{"compound": "CaGaO(BO3)", "space_group": "Ccc2", "method": "GW (G₀W₀@r2SCAN)", "calculated band gap [eV]": 7.12}
{"compound": "TmNi4B", "space_group": "P6/mmm", "method": "r2SCAN", "mean Bader charge (Tm) [e]": 1.64, "mean Bader charge (Ni) [e]": -0.33, "mean Bader charge (B) [e]": -0.32}